compound & space group & system & theory & density of states within about 0.4 eV of the Fermi level [states/eV per atom] \\
\hline
Pt$_6$Rh$_2$Ru & C2/m & neutral Pt-site vacancy (VPt) (next to 6 Pt, 5 Rh and 1 Ru), 36-site supercell & PBEsol & 1.414 \\